Simulation summary

Fm-3m GeTe(111) on P63/mmc InSe(0001) was studied in r2SCAN+rVV10 with HSE06 band edges, where its valence band step from the substrate to the film equals 1.27 eV and its conduction band step from the substrate to the film equals 0.426 eV.
Ag2SO4(011) on top of Ge(110) was studied in r2SCAN+rVV10 with HSE06 band edges, where its valence band step from the substrate to the film equals -2.18 eV and its conduction band step from the substrate to the film equals 0.314 eV.
a film of ScSi(111) on CaCd2As2(10-11) was studied in r2SCAN+rVV10 with HSE06 band edges (remark: this method failed a lab check: a barrier's change between two metals on one substrate), where its Schottky barrier to the conduction band equals 0.312 eV and its Schottky barrier to the valence band equals 0.593 eV.
GaN with a Zn0.6Sn0.4O1.4 overlayer was studied in dielectric-dependent PBE0 (remark: a learned potential made the glass), where its calculated insulator band gap equals 3.00 eV.
the junction between Ge and In0.375Al0.25Ga0.375As0.5625P0.4375, coherently strained to (110)-oriented Ge was studied in HSE06 + spin-orbit coupling (remark: this method failed a lab check: barrier for electrons), where its conduction band step from the first layer to the second layer equals 0.208 eV.
ZnTiO3(0001) on top of SrO(100) was studied in r2SCAN+rVV10 with HSE06 band edges, where its valence band step from the substrate to the film equals -1.83 eV and its conduction band step from the substrate to the film equals -1.84 eV.
hexagonal CdSe(10-10) grown on Ba2ZnN2(001), coincidence cell 2 was studied in r2SCAN+rVV10, where its separation work equals 0.982 J m-2, its closest atomic contact across the interface equals 2.14 Å and its interface dipole potential equals 2.62 eV.
Within r2SCAN+rVV10 with HSE06 band edges, LaCuOS(102) on top of CuInS2(110) is found to have a valence band step from the substrate to the film of 0.203 eV and a conduction band step from the substrate to the film of 1.87 eV.
bcc W(110) grown on Ta4AlC3(0001) was studied in r2SCAN+rVV10, where its separation work equals 5.51 J m-2, its closest atomic contact across the interface equals 2.66 Å and its interfacial contact potential equals 0.0869 eV.
Within r2SCAN+rVV10, SnF4(001) grown on Sr2Ta2O7(010) is found to have a separation work of 0.216 J m-2, a closest atomic contact across the interface of 2.69 Å and an interface dipole potential of 0.332 eV.
Within r2SCAN+rVV10 with HSE06 band edges, I-43d Bi4Ge3O12(110) on Fd-3m Si(110) is found to have a valence band step from the substrate to the film of -2.98 eV and a conduction band step from the substrate to the film of 0.488 eV.
SnF3(100) grown on BiOF(001) was studied in r2SCAN+rVV10, where its separation work equals 0.357 J m-2, its closest atomic contact across the interface equals 2.15 Å and its interface dipole potential equals 1.19 eV.